First-principles data

When polar orthorhombic (Pca21) HfO2 with Al on 6.25% of the cation sites, compensating vacancies on 1.56% of the O sites and uncompensated vacancies on 1.56% of the O sites (stress-free, one quasi-random Hf30Al2O62 cell) is calculated with r2SCAN (remark: not checked against measurements), the mean static permittivity (at fixed strain) is 22.9, the mean optical permittivity is 4.78, the static permittivity along the long axis a (at fixed strain) is 19.8, the static permittivity along b (at fixed strain) is 23.8 and the static permittivity along the polar axis c (at fixed strain) is 25.0. When a periodically repeated stack of (001)-oriented TiO2 and SnO2 layers on a common anatase lattice (2 and 2 cation planes in turn, stress-free, space group Pmma, the ideal anatase cell's axes a ≤ b, single domain at 0 K and fixed strain) is calculated with LDA (remark: the same calculation in r2SCAN+rVV10 missed its lab check), the mean static permittivity is 40.6, the static permittivity normal to the layers is 13.5, the static permittivity along a is 50.3, the static permittivity along b is 58.0 and the static permittivity along c is 13.5. When Y/Ta co-substituted Pca2₁ HfO2 (Y on 6.25% of cation sites, Ta on 6.25% of cation sites) (film orientation (001), 0% biaxial strain, Hf28Y2Ta2O64 simulation cell, one quasi-random structure) is calculated with PBEsol (remark: not checked against measurements), the mean static permittivity (at fixed strain) is 23.0, the static permittivity normal to the film (at fixed strain) is 22.9, the mean optical permittivity is 5.17, the static permittivity along the long axis a (at fixed strain) is 20.5, the static permittivity along b (at fixed strain) is 25.6 and the static permittivity along the polar axis c (at fixed strain) is 22.9. We ran r2SCAN+rVV10 with PBEsol's Born charges and ε∞ on rutile-type TiO2 (coherent (111) film at +1% biaxial strain, one C2/c domain, ideal rutile axes chosen so that a ≤ b, 0 K, strain held constant) (remark: this method missed its lab check; its symmetry isn't settled; undoped rutile TiO2 comes out much too soft) and found that its mean static permittivity is 372, its static permittivity normal to the film is 315, its static permittivity along a is 277, its static permittivity along b is 277 and its static permittivity along c is 560. We ran r2SCAN+rVV10 with PBEsol's Born charges and ε∞ on KTaO3 with the perovskite structure ((001) film at +1% biaxial strain, space group Amm2, pseudocubic axes a ≤ b, single domain at 0 K and fixed strain) (remark: this method missed its lab check; the cell is polar, so this may be a frozen ferroelectric's response; the soft mode is very sensitive to the pseudopotentials) and found that its mean static permittivity is 110, its static permittivity normal to the film is 87.5, its static permittivity along a is 121, its static permittivity along b is 122 and its static permittivity along c is 87.5. When m-phase Hf0.5Zr0.5O2 (P21/c), Mo dopant at 12.5% of cation sites, compensating cation vacancies at 6.25% of cation sites (zero external stress, random alloy modelled by one Zr14Hf12Mo4O64 SQS) is calculated with LDA, the mean static permittivity (at fixed strain) is 20.3, the lowest principal static permittivity (at fixed strain) is 16.7, the middle principal static permittivity (at fixed strain) is 22.0 and the highest principal static permittivity (at fixed strain) is 22.4. When Ruddlesden-Popper Sr3Ti2O7 with Ti-site Zr substitution (x = 2/2 per formula unit) (lowest arrangement found, stress-free, space group P21, the ideal Ruddlesden-Popper cell's axes a ≤ b, single domain at 0 K and fixed strain) is calculated with LDA (remark: the same calculation in r2SCAN+rVV10 missed its lab check; functionals disagree on whether it's polar; the cell is polar, so this may be a frozen ferroelectric's response), the mean static permittivity is 48.2, the static permittivity along a is 61.2, the static permittivity along b is 61.2 and the static permittivity along c is 22.2. We ran PBEsol on Ca-substituted SrTiO3 perovskite (1 Ca replacing Ti, 1 O vacancy, 4-f.u. cell) (clamped single-domain crystal at 0 K, lowest-energy atomic arrangement found, optimized at zero stress, space group Cm, referred to pseudocubic axes a ≤ b ≤ c) (remark: the same calculation in r2SCAN+rVV10 missed its lab check; the perovskite cell is partly reconstructed; the cell is polar, so this may be a frozen ferroelectric's response; omits the quantum motion that keeps real SrTiO3 non-polar) and found that its mean static permittivity is 40.9, its static permittivity along a is 45.5, its static permittivity along b is 60.9 and its static permittivity along c is 16.3. We ran r2SCAN on monoclinic (P21/c) HfO2 with Ce on 6.25% of the cation sites (clamped to the polar phase's (111) plane at 0% biaxial strain, in its own lowest orientation, one quasi-random Hf30Ce2O64 cell) (remark: not checked against measurements; the monoclinic phase is strongly distorted) and found that its mean static permittivity (at fixed strain) is 29.5, its static permittivity normal to the film (at fixed strain, with its long axis at about 55° to the film's normal, its twofold axis at about 55° to the film's normal and the normal within its acute angle) is 23.3, its mean optical permittivity is 4.67, its lowest principal static permittivity (at fixed strain) is 16.7, its middle principal static permittivity (at fixed strain) is 25.0 and its highest principal static permittivity (at fixed strain) is 46.8. When rutile TiO2 with 2 B_Ti and 1 V_O per 16-f.u. cell (lowest-energy configuration found, relaxed to zero stress, space group P1, ideal rutile axes with a ≤ b, single domain at 0 K and constant strain) is calculated with r2SCAN+rVV10 with PBEsol's Born charges and ε∞ (remark: this method missed its lab check; the cell is polar, so this may be a frozen ferroelectric's response; undoped rutile TiO2 comes out much too soft), the mean static permittivity is 79.1, the static permittivity along a is 72.5, the static permittivity along b is 81.7 and the static permittivity along c is 82.9. We ran r2SCAN on monoclinic (P21/c) HfO2 with Si on 6.25% of the cation sites and Ce on 6.25% of the cation sites (stress-free, one quasi-random Hf28Si2Ce2O64 cell) and found that its mean static permittivity (at fixed strain) is 18.5, its lowest principal static permittivity (at fixed strain) is 16.0, its middle principal static permittivity (at fixed strain) is 18.5 and its highest principal static permittivity (at fixed strain) is 21.1. We ran r2SCAN+rVV10 on polar orthorhombic (Pca21) ZrO2 with Ce on 6.25% of the cation sites ((111) film at +3% biaxial strain, one quasi-random Zr30Ce2O64 cell) (remark: not checked against measurements) and found that its mean static permittivity (at fixed strain) is 33.6, its static permittivity normal to the film (at fixed strain) is 34.3, its mean optical permittivity is 5.15, its static permittivity along the long axis a (at fixed strain) is 23.3, its static permittivity along b (at fixed strain) is 34.7 and its static permittivity along the polar axis c (at fixed strain) is 42.8. We ran r2SCAN+rVV10 on monoclinic P21/c Hf0.5Zr0.5O2 doped with 6.25% Ti on the cation sites (in-plane cell vectors of the polar phase's (001) plane scaled by 0% biaxial strain, own orientation of lowest energy, one special quasi-random Hf15Zr15Ti2O64 cell) (remark: not checked against measurements) and found that its mean static permittivity (at fixed strain) is 19.8, its static permittivity normal to the film (at fixed strain, with its long axis along the film's normal and its twofold axis in the film's plane) is 16.3, its mean optical permittivity is 4.89, its lowest principal static permittivity (at fixed strain) is 15.8, its middle principal static permittivity (at fixed strain) is 21.5 and its highest principal static permittivity (at fixed strain) is 22.3. When Ba-substituted perovskite SrTiO3 (3 Ba on Sr sites per 4 formula units) (lowest arrangement found, (001) film at -2% biaxial strain, space group P4mm, pseudocubic axes a ≤ b, single domain at 0 K and fixed strain) is calculated with PBEsol (remark: the same calculation in r2SCAN+rVV10 missed its lab check; for one orientation of the dopants; the cell is polar, so this may be a frozen ferroelectric's response; omits the quantum motion that keeps real SrTiO3 non-polar), the mean static permittivity is 112, the static permittivity normal to the film is 27.3, the static permittivity along a is 155, the static permittivity along b is 155 and the static permittivity along c is 27.3. When monoclinic (P21/c) ZrO2 with Cr on 12.5% of the cation sites and compensating vacancies on 3.12% of the O sites (stress-free, one quasi-random Zr28Cr4O62 cell) is calculated with r2SCAN, the mean static permittivity (at fixed strain) is 19.3, the lowest principal static permittivity (at fixed strain) is 16.3, the middle principal static permittivity (at fixed strain) is 20.1 and the highest principal static permittivity (at fixed strain) is 21.6. When Hf-substituted perovskite BaTiO3 (2 Hf on Ti sites per 8 formula units) (one quasi-random cell, stress-free, space group Cm, pseudocubic axes a ≤ b ≤ c, single domain at 0 K and fixed strain) is calculated with LDA (remark: the same calculation in r2SCAN+rVV10 missed its lab check; the cell is polar, so this may be a frozen ferroelectric's response), the mean static permittivity is 50.5, the static permittivity along a is 60.4, the static permittivity along b is 60.4 and the static permittivity along c is 30.8.